Simulation summary

Within DFT (LDA), FeCoNi2B4 (Pm) is found to have a unit-cell edge length a of 3.854 Å, a cell length b of 2.977 Å, a length of lattice vector c of 5.225 Å, a calculated density of 7.628 g/cm³, an avg. NN distance rNN of 1.931 Å and a β angle of the conventional unit cell of 90.14 °. WMoS2Se2 (Cm) was studied in PBE+D3(BJ), where its unit-cell edge length a equals 25.48 Å, its cell length b equals 3.213 Å, its length of lattice vector c equals 5.561 Å, its calculated density equals 7.491 g/cm³, its avg. NN distance rNN equals 2.446 Å and its β angle of the conventional unit cell equals 102.2 °. Within PBE+U, LuEu2Ge3 (Fddd) is found to have a unit-cell edge length a of 9.302 Å, a cell length b of 16.13 Å and a length of lattice vector c of 16.72 Å. Within DFT-PBE, ordered GaAs0.25Sb0.75 (Amm2) is found to have a unit-cell edge length a of 4.318 Å, a cell length b of 8.636 Å, a length of lattice vector c of 12.19 Å, a calculated density of 5.253 g/cm³, an avg. NN distance rNN of 2.596 Å and a shortest As nearest-neighbour distance of 2.538 Å. Experimentally, unstrained ZrO2 (tetragonal, P42/nmc) has a = 5.11 Å (face-centred fluorite-type cell) and a density of 6.1 g/cm³. Within DFT-PBEsol, t-ZrO2 (-1.5% uniaxial strain parallel to [001]) is found to have a unit-cell edge length a of 3.593 Å, a length of lattice vector c of 5.098 Å, a calculated density of 6.217 g/cm³, an avg. NN distance rNN of 2.083 Å, a shortest O nearest-neighbour distance of 2.083 Å and a longest O bond length in the first coordination shell of 2.083 Å. Within DFT-PBEsol, Ta3MoO6 (R3) is found to have a unit-cell edge length a of 4.825 Å, a length of lattice vector c of 16.57 Å, a calculated density of 10.95 g/cm³ and an avg. NN distance rNN of 2.088 Å. Within DFT-PBE, Li5TaO5 (C2/m) (-0.75% uniaxial strain parallel to [100]) is found to have a unit-cell edge length a of 9.746 Å, a cell length b of 4.027 Å, a length of lattice vector c of 5.844 Å, a calculated density of 4.516 g/cm³, an avg. NN distance rNN of 1.971 Å and a shortest O nearest-neighbour distance of 1.939 Å. ZrWTe4 (P2/m) was studied in rev-vdW-DF2, where its unit-cell edge length a equals 6.433 Å, its cell length b equals 3.724 Å, its length of lattice vector c equals 6.761 Å, its calculated density equals 8.053 g/cm³, its avg. NN distance rNN equals 2.794 Å and its β angle of the conventional unit cell equals 90.33 °.